With DFT-r2SCAN, we obtain for a Zn atom (bonded to 5 O at 1.97 to 2.20 Å) in amorphous InGaZnO4 (a-InGaZnO4) (quenched, defect-free, sample ID 3) (remark: such values missed their lab check; a learned potential made the glass; the sign means little, as η is near 1) a QCC C_Q for Zn-67 of 10.7 MHz and an electric field gradient asymmetry parameter of 0.93.